Simulation summary

Formula & Space group & Functional & Electron band mass [mₑ] \\
\hline
KScSe2 & R-3m & r²SCAN+rVV10 & 0.72 \\